DFT results

Formula; Space group; Case; Functional; ²⁷Al quadrupolar coupling constant [MHz]; Voronoi spin population of the atom [electrons]
wurtzite AlN; P63mc; Ge-Be pair (Ge_Al–Be_Al), charge +1, spin 1/2, about C1 symmetry, nucleus: Al with 4 N at 1.87 to 1.90 Å, 1.89 Å from the atom with the most spin; r2SCAN on HSE06 geometries; 4.86; -0.004